Calculated properties

With r²SCAN, we obtain for W substituting for Ti in LaTiAlGe2 (I-4m2) (1 in 5) a density of states within about 0.4 eV of the Fermi energy of 0.691 states/eV per atom. Calculations on neutral v_{Cu} (7-fold site) in monoclinic Zn2Cu7Ca3 (C2/m, no. 12) (36-atom cell) with N12 yield a density of states within about 0.4 eV of the Fermi energy of 0.464 states/eV per atom. Calculations on Mo substituting for Cr in CrIr5 (Cmmm) (1 in 6) with r²SCAN yield a density of states within about 0.4 eV of the Fermi energy of 0.777 states/eV per atom, a spin polarisation in the vicinity of the Fermi level of 20.07 %, a total spin magnetic moment of the cell of 6.346 μB and a max. atomic spin moment ms of 2.270 μB. With HSE, we obtain for Fe substituting for Si (10-fold site) in Ta5Si3 (Fmmm) (1 in 12) a density of states within about 0.4 eV of the Fermi energy of 0.264 states/eV per atom, a spin polarisation in the vicinity of the Fermi level of -11.29 %, a total spin magnetic moment of the cell of 3.251 μB and a max. atomic spin moment ms of 3.189 μB. Calculations on LaCu3Ge2 (P63/mmc) with GGA-PBEsol yield a density of states within about 0.4 eV of the Fermi energy of 0.393 states/eV per atom, an arithmetic mean of the Voigt and Reuss shear moduli of 38.39 GPa, a Hill Young's modulus EH of 103.0 GPa, a single-crystal elastic constant C11 of 169.6 GPa, a single-crystal elastic constant C12 of 117.0 GPa and a single-crystal elastic constant C13 of 63.61 GPa. Calculations on C substituting for N (site 3 of 3) in AlB3N3As (Pm) (1 in 12) with HSE12 yield a density of states within about 0.4 eV of the Fermi energy of 0.078 states/eV per atom. With GGA-PBEsol, we obtain for cubic Co4CrMn7Ge4 (P-43m, no. 215) (remark: doubtful) a density of states within about 0.4 eV of the Fermi energy of 0.687 states/eV per atom, a spin polarisation in the vicinity of the Fermi level of 58.38 %, a max. atomic spin moment ms of 2.648 μB and an energy of mixing ΔE_mix (reference states: Cr2CoGe and Mn2CoGe, both in space group F-43m) of -16.59 meV per atom. Calculations on tetragonal AuPd14Nb (P4/mmm, no. 123) with r²SCAN+SOC yield a density of states within about 0.4 eV of the Fermi energy of 1.017 states/eV per atom. With r²SCAN, we obtain for a neutral Au vacancy (9-fold site) in Ca3Au4Ge2 (C2/m) (36-atom cell) a density of states within about 0.4 eV of the Fermi energy of 0.422 states/eV per atom. Calculations on Mo substituting for Ru (site 2 of 3) in Ru5NiAl6 (P4/mmm) (1 in 20) with r²SCAN+rVV10+SOC yield a density of states within about 0.4 eV of the Fermi energy of 0.565 states/eV per atom. With OFR2, we obtain for Au_{Mg} in hexagonal CuMgP (P6_3/mmc, no. 194) (1 in 24) a density of states within about 0.4 eV of the Fermi energy of 0.104 states/eV per atom. Calculations on triclinic Ni2Pt2FeMn (P1, no. 1) with r²SCAN (remark: doubtful) yield a density of states within about 0.4 eV of the Fermi energy of 0.928 states/eV per atom and a max. atomic spin moment ms of 3.781 μB. Calculations on orthorhombic Nb4Ti4Ta (Fmm2, no. 42) with GGA-PBEsol yield a density of states within about 0.4 eV of the Fermi energy of 1.565 states/eV per atom, a Γ-point frequency of the computational cell's topmost phonon branch of 209.6 cm^-1 and an energy of mixing ΔE_mix (reference states: Ta5Nb4 and Ti5Nb4, both in space group Fmmm) of 12.87 meV per atom. With r²SCAN, we obtain for Pd substituting for Ni (5-fold site) in SrNi2Ga2 (Cmme) (1 in 12) a density of states within about 0.4 eV of the Fermi energy of 0.572 states/eV per atom. Calculations on neutral Zr_{i} in monoclinic TaZr2C2 (C2/c, no. 15) (30-atom cell) with r²SCAN yield a density of states within about 0.4 eV of the Fermi energy of 0.351 states/eV per atom. With HSE, we obtain for Cu7Zn2 (P-62m) a density of states within about 0.4 eV of the Fermi energy of 0.218 states/eV per atom. Calculations on orthorhombic RhNb (Pmma, no. 51) with HSE yield a density of states within about 0.4 eV of the Fermi energy of 0.729 states/eV per atom. Calculations on Ge_{Al} in tetragonal Al2Ga2La (I4/mmm, no. 139) (10% Ge) with HSE yield a density of states within about 0.4 eV of the Fermi energy of 0.370 states/eV per atom. With r²SCAN, we obtain for a neutral Al vacancy in BaMgZn2Al2 (P-3m1) (24-atom cell) a density of states within about 0.4 eV of the Fermi energy of 0.440 states/eV per atom. With r²SCAN, we obtain for tetragonal Cu4LuYO8 (I-4, no. 82) a density of states within about 0.4 eV of the Fermi energy of 0.240 states/eV per atom, a spin polarisation in the vicinity of the Fermi level of 87.62 %, a max. atomic spin moment ms of 0.322 μB and an energy of mixing ΔE_mix (reference states: YCu2O4 and LuCu2O4, both in space group I41/a) of 0.244 meV per atom. With SOGGA, we obtain for trigonal AlIn2La6 (P31m, no. 157) a density of states within about 0.4 eV of the Fermi energy of 1.268 states/eV per atom. With r²SCAN, we obtain for neutral Pt_{La} (site 2 of 4) in triclinic Pt2Ru3La8 (P-1, no. 2) (26-atom cell) a density of states within about 0.4 eV of the Fermi energy of 0.616 states/eV per atom. Calculations on a vanadium substitutional on Hf in monoclinic TiZr3Hf2N6 (C2/m, no. 12) (1 in 6) with GGA-PBEsol yield a density of states within about 0.4 eV of the Fermi energy of 0.378 states/eV per atom, a spin polarisation in the vicinity of the Fermi level of 0.61 % and a max. atomic spin moment ms of 0.690 μB. With HSE, we obtain for YCuSi (P4/nmm) a density of states within about 0.4 eV of the Fermi energy of 0.249 states/eV per atom. Calculations on tetragonal Ag2CuY3 (P4/mmm, no. 123) with GGA-PBEsol (remark: doubtful) yield a density of states within about 0.4 eV of the Fermi energy of 0.785 states/eV per atom. With N12, we obtain for Li substituting for Mg in Mg2LaPt (Cmcm) (1 in 12) a density of states within about 0.4 eV of the Fermi energy of 0.600 states/eV per atom. Calculations on cubic InZn4Ag (F-43m, no. 216) with OFR2 (remark: doubtful) yield a density of states within about 0.4 eV of the Fermi energy of 0.358 states/eV per atom. Calculations on neutral v_{Cu} (next to 4 Al, 4 Co and 4 Cu) in tetragonal Al2Cu4Co (I4mm, no. 107) (35-atom cell) with GGA-PBEsol yield a density of states within about 0.4 eV of the Fermi energy of 0.622 states/eV per atom, a spin polarisation in the vicinity of the Fermi level of -46.44 %, a total spin magnetic moment of the cell of 8.211 μB and a max. atomic spin moment ms of 1.658 μB. Calculations on Mo substituting for Fe (site 1 of 4) in MnFe4PdNi4 (P4mm) (25% Mo) with HSE (remark: doubtful: it relaxed to a cell whose proportions differ from the given one's by over 8%) yield a density of states within about 0.4 eV of the Fermi energy of 0.360 states/eV per atom, a spin polarisation in the vicinity of the Fermi level of -20.05 %, a total spin magnetic moment of the cell of 17.76 μB and a max. atomic spin moment ms of 4.196 μB. Calculations on neutral Sr_{Sc} in monoclinic ZrScSr2O6 (P2_1/c, no. 14) (40-atom cell) with GGA-PBEsol yield a density of states within about 0.4 eV of the Fermi energy of 0.856 states/eV per atom. Calculations on As_{Si} in tetragonal ordered LaNiGe0.5Si0.5 (P4mm, no. 99) (1 in 4) with HISS yield a density of states within about 0.4 eV of the Fermi energy of 0.401 states/eV per atom. With optB88-vdW, we obtain for a neutral C interstitial in Mg3ZrPt2 (Pmc21) (24-atom cell) a density of states within about 0.4 eV of the Fermi energy of 0.419 states/eV per atom.